DFT results

formula	space group	method	remark	ΔH_mix relative to SnHf₃O₈ (P3m1) and SnTi₃O₈ (P3m1) [meV/atom]
SnHf₂TiO₈	P3m1, no. 156	MACE-MPA-0+D3(BJ) (machine-learned potential)	doubtful: the cell and its end members may not have kept one structure	-7.674